Computed values

Formula, System, Method, Remark, Result
Hf0.5Zr0.5O2 (Pca2₁), "(011) film at +2% biaxial strain, one quasi-random Hf16Zr16O64 cell", DFT-LDA, not checked against measurements, "direction-averaged clamped-strain static permittivity 24.7; ε⊥ (static, normal to the film plane, fixed strain) 25.4; orientationally averaged ε∞ 5.32; static dielectric constant along the long a axis at fixed strain 21.8; static relative permittivity εr along the b axis at constant strain 26.7; static dielectric constant parallel to the polarization axis c at constant strain 25.7"
monoclinic HfO2 (P21/c), "clamped to the polar phase's (101) plane at +2% biaxial strain, in its own lowest orientation", r2SCAN meta-GGA, not checked against measurements, "direction-averaged clamped-strain static permittivity 17.8; static permittivity normal to the film (at fixed strain, with its long axis at about 45° to the film's normal, its twofold axis in the film's plane and the normal within its obtuse angle) 19.9; orientationally averaged ε∞ 4.68; lowest principal static dielectric constant at constant strain 15.1; intermediate principal component of the static permittivity tensor (clamped) 17.8; greatest principal value of the static relative permittivity tensor at zero strain change 20.5"
"monoclinic (P21/c) HfO2 with Y on 12.5% of the cation sites and compensating vacancies on 3.12% of the O sites, with the dopants clustered on neighbouring sites", "stress-free, Hf28Y4O62 cell", r2SCAN meta-GGA, -, direction-averaged clamped-strain static permittivity 17.2; lowest principal static dielectric constant at constant strain 14.8; intermediate principal component of the static permittivity tensor (clamped) 17.5; greatest principal value of the static relative permittivity tensor at zero strain change 19.4
indium- and molybdenum-doped TiO2 anatase (2 In and 1 Mo in place of titanium in 8 formula units), "lowest arrangement found, stress-free, space group P1, the ideal anatase cell's axes a ≤ b, single domain at 0 K and fixed strain", DFT (PBEsol), "the same calculation in r2SCAN+rVV10 missed its lab check; the cell is polar, so this may be a frozen ferroelectric's response", avg. static dielectric constant κ 49.0; static relative permittivity along the a axis 36.9; static permittivity εb 90.0; static εr along c 20.1
polar Pca2₁ Hf0.5Zr0.5O2 containing Y on 12.5% of cation sites together with compensating O-site vacancies on 3.12% of O sites, "(001) film at 0% biaxial strain, one quasi-random Hf14Zr14Y4O62 cell", r2SCAN+rVV10, not checked against measurements, "direction-averaged clamped-strain static permittivity 24.0; ε⊥ (static, normal to the film plane, fixed strain) 27.7; orientationally averaged ε∞ 4.72; static dielectric constant along the long a axis at fixed strain 20.3; static relative permittivity εr along the b axis at constant strain 23.9; static dielectric constant parallel to the polarization axis c at constant strain 27.7"
"Y-doped monoclinic Hf0.5Zr0.5O2 (P21/c) with 6.25% of cation sites doped, charge-compensating O vacancies on 1.56% of O sites and uncompensated O vacancies on a further 3.12%", "stress-free, one quasi-random Hf15Zr15Y2O61 cell", HSE06 hybrid DFT, not checked against measurements; only r2SCAN+rVV10 found the lowest electronic state, direction-averaged clamped-strain static permittivity 18.6; orientationally averaged ε∞ 4.74; lowest principal static dielectric constant at constant strain 16.9; intermediate principal component of the static permittivity tensor (clamped) 18.7; greatest principal value of the static relative permittivity tensor at zero strain change 20.2
"tetragonal P42/nmc phase of HfO2 with 12.5% Ce on cation sites, the dopants filling neighbouring cation planes one after another, planes normal to the polar phase's c axis", "stress-free, Hf28Ce4O64 cell", HSE06 hybrid DFT, "the same calculation in r2SCAN+rVV10 missed its lab check; the tetragonal cell is distorted, and is tetragonal only on average", direction-averaged clamped-strain static permittivity 30.7; lowest principal static dielectric constant at constant strain 26.2; intermediate principal component of the static permittivity tensor (clamped) 30.6; greatest principal value of the static relative permittivity tensor at zero strain change 35.3
8-formula-unit anatase TiO2 cell containing 1 substitutional Sc_Ti and 1 interstitial Li_i, "lowest arrangement found, stress-free, space group P1, the ideal anatase cell's axes a ≤ b, single domain at 0 K and fixed strain", DFT (PBEsol), "the same calculation in r2SCAN+rVV10 missed its lab check; functionals disagree over twofold along one direction; functionals give different space groups; the cell is polar, so this may be a frozen ferroelectric's response", avg. static dielectric constant κ 73.2; static relative permittivity along the a axis 75.6; static permittivity εb 117; static εr along c 27.3
"ZrO2:Ge in the polar orthorhombic phase at 6.25% cation substitution, the dopants filling adjacent (010) cation planes in turn", "stress-free, Zr30Ge2O64 cell", r2SCAN meta-GGA, "the polar phase is strongly distorted; the cell is held, and may deform if free; linear only in small fields; functionals disagree widely", direction-averaged clamped-strain static permittivity 55.9; static dielectric constant along the long a axis at fixed strain 29.2; static relative permittivity εr along the b axis at constant strain 40.9; static dielectric constant parallel to the polarization axis c at constant strain 97.7
"Al-doped m-Hf0.75Zr0.25O2 (P21/c), 12.5 cat% Al, with 3.12% compensating O vacancies", "stress-free, one quasi-random Hf21Zr7Al4O62 cell", r2SCAN meta-GGA, -, direction-averaged clamped-strain static permittivity 18.0; lowest principal static dielectric constant at constant strain 14.9; intermediate principal component of the static permittivity tensor (clamped) 18.6; greatest principal value of the static relative permittivity tensor at zero strain change 20.4
tetragonal (P42/nmc) ZrO2 with Si on 6.25% of the cation sites, "clamped to the polar phase's (001) plane at -1% biaxial strain, in its own lowest orientation, one quasi-random Zr30Si2O64 cell", r2SCAN meta-GGA, "the same calculation in r2SCAN+rVV10 missed its lab check; the tetragonal cell is distorted, and is tetragonal only on average", "direction-averaged clamped-strain static permittivity 38.0; static permittivity normal to the film at fixed strain, with its fourfold axis in the film's plane 42.8; lowest principal static dielectric constant at constant strain 19.1; intermediate principal component of the static permittivity tensor (clamped) 38.3; greatest principal value of the static relative permittivity tensor at zero strain change 56.6"
"polar o-HfO2 (Pca2_1) with a cation sublattice that is 12.5% Mo and 6.25% vacant, the vacancies compensating the Mo", "stress-free, one quasi-random Hf26Mo4O64 cell", DFT (PBEsol), -, direction-averaged clamped-strain static permittivity 27.5; static dielectric constant along the long a axis at fixed strain 22.8; static relative permittivity εr along the b axis at constant strain 29.3; static dielectric constant parallel to the polarization axis c at constant strain 30.5
rutile-type TiO2 with 1 La and 1 Sb substituted on the Ti sublattice per 8-formula-unit cell, "lowest arrangement found, stress-free, space group C2, the ideal rutile cell's axes a ≤ b, single domain at 0 K and fixed strain", r2SCAN+rVV10 with PBEsol's Born charges and ε∞, "this method missed its lab check; the rutile cell is partly reconstructed; functionals give different forms of the rutile cell; the cell is polar, so this may be a frozen ferroelectric's response; undoped rutile TiO2 comes out much too soft", avg. static dielectric constant κ 37.3; static relative permittivity along the a axis 30.3; static permittivity εb 30.3; static εr along c 51.5
"Sc-doped m-Hf0.5Zr0.5O2 (P21/c), 12.5 cat% Sc, with 3.12% compensating O vacancies", "clamped to the polar phase's (001) plane at 0% biaxial strain, in its own lowest orientation, one quasi-random Hf14Zr14Sc4O62 cell", DFT (PBEsol), not checked against measurements, direction-averaged clamped-strain static permittivity 18.6; clamped static out-of-plane κ for the long axis along the film normal and the 2-fold axis in the film plane 16.3; orientationally averaged ε∞ 5.04; lowest principal static dielectric constant at constant strain 15.9; intermediate principal component of the static permittivity tensor (clamped) 19.8; greatest principal value of the static relative permittivity tensor at zero strain change 20.0
Zr-doped SrTiO3 perovskite (5 Zr replacing Ti per 8 f.u.), "one quasi-random cell, stress-free, space group P1, pseudocubic axes a ≤ b ≤ c, single domain at 0 K and fixed strain", DFT (PBEsol), "the same calculation in r2SCAN+rVV10 missed its lab check; the cell is polar, so this may be a frozen ferroelectric's response; omits the quantum motion that keeps real SrTiO3 non-polar", avg. static dielectric constant κ 60.8; static relative permittivity along the a axis 52.7; static permittivity εb 74.4; static εr along c 55.4
polar Pca2₁ ZrO2 containing Pb on 9.38% of cation sites together with compensating O-site vacancies on 4.69% of O sites, "stress-free, one quasi-random Zr29Pb3O61 cell", r2SCAN+rVV10, -, direction-averaged clamped-strain static permittivity 27.5; static dielectric constant along the long a axis at fixed strain 23.4; static relative permittivity εr along the b axis at constant strain 26.4; static dielectric constant parallel to the polarization axis c at constant strain 32.7